Simulation summary

## RuNd3O7 (Amm2, no. 38)
HSE06 results
remark: 4f levels left out
calculated band gap: 2.53 eV

## Mn2TaTi (Fm-3m, no. 225)
r²SCAN results
calculated band gap: 0.00 eV